Simulation summary

With DFT (PBEsol), we obtain for Bi substituting for Hf in HfZr3CN3 (space group Amm2) (1 in 4) a unit cell dimension a of 3.256 Å, a lattice constant b of 6.516 Å, a unit-cell edge length c of 9.219 Å, a mean dopant–neighbour distance over the 6 closest atoms of 2.408 Å and a volume change per atom of 2.409 %.

With DFT (PBEsol), we obtain for Al$_{2}$NiCo (space group P2/m) a unit cell dimension a of 4.158 Å, a lattice constant b of 2.690 Å and a unit-cell edge length c of 4.660 Å.

With PBE+D3(BJ), we obtain for Ti$_{\mathrm{Sn}}$ (next to 6 S) in ordered SnS$_{1.5}$Se$_{0.5}$ (space group P3m1) (under +1% of biaxial strain in the (0001) plane, 1 in 8) a unit cell dimension a of 3.746 Å, a unit-cell edge length c of 11.52 Å, a mean dopant–neighbour distance over the 6 closest atoms of 2.511 Å and a volume change per atom of -1.089 %.

Calculations on LiNa$_{2}$F$_{3}$ (space group P$\bar{3}$m1) with DFT (PBE) yield a unit cell dimension a of 3.170 Å and a unit-cell edge length c of 7.842 Å.

Calculations on ordered Y$_{3}$Sc$_{0.5}$In$_{0.5}$N$_{4}$ (space group C2/m) with DFT (PBE) yield a unit cell dimension a of 22.29 Å, a lattice constant b of 3.426 Å and a unit-cell edge length c of 5.947 Å.

With DFT (PBEsol), we obtain for In$_{\mathrm{Ge}}$ in ordered Ge$_{0.5}$Sn$_{0.5}$O$_{2}$ (space group Cmmm) (1 in 4) a unit cell dimension a of 6.598 Å, a lattice constant b of 6.621 Å, a unit-cell edge length c of 3.107 Å, a mean dopant–neighbour distance over the 6 closest atoms of 2.130 Å and a volume change per atom of 4.812 %.

With DFT-LDA, we obtain for As$_{\mathrm{P}}$ in skutterudite Os$_{4}$CeP$_{12}$ (1 in 24) a unit cell dimension a of 8.055 Å, a mean dopant–neighbour distance over the 4 closest atoms of 2.399 Å and a volume change per atom of 0.727 %.

Calculations on B substituting for C in Ta3AlC2 (space group P63/mmc) (1 in 16) with DFT (PBE) yield a unit cell dimension a of 3.108 Å, a unit-cell edge length c of 19.24 Å, a mean dopant–neighbour distance over the 6 closest atoms of 2.223 Å and a volume change per atom of 0.370 %.